Computed values

With PBEsol on r2SCAN+rVV10 geometries, we obtain for a ferroelectric Pca2_1 Hf₀.₅Zr₀.₅O₂(001) film sandwiched between Ti-terminated TiN(111) electrodes under short-circuit conditions (8 cation planes thick, ordered alloy, rock-salt TiN strained to fit the film, abrupt single-domain model, polarization counted from cubic fluorite, with Ti in place of all the outermost cations at its top interface, polarized away from the top interface) (remark: not checked against measurements; the film became distorted at an interface) an out-of-plane internal field E_int in the film (positive if parallel to the polarization) of -4.1 MV/cm.

Calculations on a shorted MIM capacitor with a wurtzite AlN(0001) layer and SrIrO₃(001) electrodes (IrO₂ termination) (8 cation planes thick, cubic perovskite SrIrO3 strained to fit the film, single domain) with RPBE on r2SCAN+rVV10 geometries (remark: not checked against measurements; an electrode reconstructed; an interface reacted) yield an out-of-plane internal field E_int in the film (positive if parallel to the polarization) of -2.6 MV/cm.

With RPBE on r2SCAN+rVV10 geometries, we obtain for a shorted metal-ferroelectric-metal structure of Pca2_1 Hf₀.₅Zr₀.₅O₂(001) with W(110) as top and bottom electrodes (film: ordered alloy of 8 cation planes, electrodes: bcc W strained to the film, interfaces: abrupt, single domain, P reference: cubic fluorite, added F at top interface: 1/2 per outermost cation, P direction: away from top interface) (remark: not checked against measurements) an out-of-plane internal field E_int in the film (positive if parallel to the polarization) of 2.4 MV/cm.

Calculations on a shorted capacitor of wurtzite Al0.67Sc0.33N (0001) between Nb(110) electrodes (8 cation planes thick, ordered alloy with zigzag chains of the rarer cation, bcc Nb strained to fit the film, abrupt single-domain model) with r2SCAN+rVV10 (remark: not checked against measurements; the electrode is strained by up to 5.1%) yield an out-of-plane internal field E_int in the film (positive if parallel to the polarization) of 0.6 MV/cm.

With RPBE on r2SCAN+rVV10 geometries, we obtain for the NiAl(110)/w-AlN(0001)/NiAl(110) heterostructure under short-circuit boundary conditions (8 cation planes in the film, lattice mismatch taken up by straining the CsCl-type NiAl, sharp-interface monodomain model) (remark: not checked against measurements; the electrode is strained by up to 6.0%) an out-of-plane internal field E_int in the film (positive if parallel to the polarization) of 2.6 MV/cm.

With LDA on r2SCAN+rVV10 geometries, we obtain for the W(110)/wz-AlN(0001)/W(110) heterostructure under short-circuit conditions (8 cation layers thick, bcc W strained to match the film, abrupt interfaces, single domain) (remark: not checked against measurements) an out-of-plane internal field E_int in the film (positive if parallel to the polarization) of 4.6 MV/cm.

With RPBE on r2SCAN+rVV10 geometries, we obtain for a wurtzite-phase AlN (0001) layer between two grounded Ti-terminated TiN (111) contacts (8 cation layers thick, rock-salt TiN strained to match the film, abrupt interfaces, single domain) (remark: not checked against measurements; sensitive to spin) an out-of-plane internal field E_int in the film (positive if parallel to the polarization) of 1.8 MV/cm.

With TASK on r2SCAN+rVV10 geometries, we obtain for a shorted capacitor of polar (Pca21) HfO2 (001) between Ti-ended TiN(111) electrodes (6 cation planes thick, rock-salt TiN strained to fit the film, abrupt single-domain model, polarization counted from cubic fluorite) (remark: not checked against measurements; the film is so thin that its interfaces distort its middle) an out-of-plane internal field E_int in the film (positive if parallel to the polarization) of 0.6 MV/cm.

Calculations on a shorted metal-ferroelectric-metal structure of Pca2_1 Hf₀.₅Zr₀.₅O₂(111) with Ru(0001) as top and bottom electrodes (6 cation planes thick, ordered alloy, hcp Ru strained to fit the film, abrupt single-domain model, polarization counted from cubic fluorite, with 1/2 O removed and 1/2 F added for each outermost cation at its top interface, polarized away from the top interface) with LDA on r2SCAN+rVV10 geometries (remark: not checked against measurements) yield an out-of-plane internal field E_int in the film (positive if parallel to the polarization) of 2.8 MV/cm.

Calculations on a wurtzite-phase AlN (0001) layer between two grounded O-terminated IrO₂ (100) contacts (film thickness 8 cation planes, misfit strain taken up by rutile IrO₂, no domain walls) with r2SCAN+rVV10 (remark: not checked against measurements; an electrode reconstructed; an interface reacted) yield an out-of-plane internal field E_int in the film (positive if parallel to the polarization) of -1.7 MV/cm.

With self-consistent HSE06 on r2SCAN+rVV10 geometries, we obtain for the Au(111)/wz-Al₀.₆₇Sc₀.₃₃N(0001)/Au(111) heterostructure under short-circuit conditions (sharp-interface monodomain model, 8 cation planes, ordered supercell with zigzag minority-cation chains, Au (fcc, Fm-3m) strained to the film's in-plane cell) (remark: not checked against measurements; an electrode reconstructed; a hybrid is unreliable in the metal) an out-of-plane internal field E_int in the film (positive if parallel to the polarization) of -4.6 MV/cm.

Calculations on the short-circuited Pd/PbTiO₃/Pd heterostructure (tetragonal P4mm film, all layers (001)-oriented) (17 cation planes thick, ending in PbO, fcc Pd strained to fit the film, abrupt single-domain model) with r2SCAN+rVV10 (remark: not checked against measurements) yield an out-of-plane internal field E_int in the film (positive if parallel to the polarization) of -2.4 MV/cm.

Calculations on a shorted capacitor of polar (Pca21) Hf0.5Zr0.5O2 (001) on W(110) and under Mo(110) (8 cation planes thick, ordered alloy, bcc W and bcc Mo strained to fit the film, abrupt single-domain model, polarization counted from cubic fluorite, polarized away from the top interface) with TASK on r2SCAN+rVV10 geometries (remark: not checked against measurements; sensitive to the k-mesh) yield an out-of-plane internal field E_int in the film (positive if parallel to the polarization) of 1.4 MV/cm.

Calculations on a shorted capacitor of tetragonal (P4mm) KNbO3 (001) between Ag(001) electrodes (17 cation planes thick, ending in KO, fcc Ag strained to fit the film, abrupt single-domain model) with LDA on r2SCAN+rVV10 geometries (remark: not checked against measurements; sensitive to the k-mesh; carriers spilled into the film in r2SCAN+rVV10, so barriers and fields reflect a pinned band edge, not the interface) yield an out-of-plane internal field E_int in the film (positive if parallel to the polarization) of -2.0 MV/cm.

With LDA on r2SCAN+rVV10 geometries, we obtain for the Mo(111)/wz-Al₀.₈₆Sc₀.₁₄N(0001)/Mo(111) heterostructure under short-circuit conditions (monodomain layer 8 cation planes thick, lower-fraction cation ordered into zigzag chains, abrupt junctions, bcc Mo strained to be commensurate with the layer) (remark: not checked against measurements; the electrode is strained by up to 5.8%) an out-of-plane internal field E_int in the film (positive if parallel to the polarization) of -1.4 MV/cm.

Calculations on a short-circuited SrRuO₃/PbTiO₃/SrRuO₃ (001) capacitor with a tetragonal P4mm film and RuO₂-terminated electrodes (17 cation planes thick, ending in PbO, cubic perovskite SrRuO3 strained to fit the film, abrupt single-domain model, with Ba in place of all the outermost cations at its top interface, polarized away from the top interface) with LDA on r2SCAN+rVV10 geometries (remark: not checked against measurements; sensitive to spin; a band edge is near the Fermi level in r2SCAN+rVV10, so carriers may spill into the film) yield an out-of-plane internal field E_int in the film (positive if parallel to the polarization) of -4.0 MV/cm.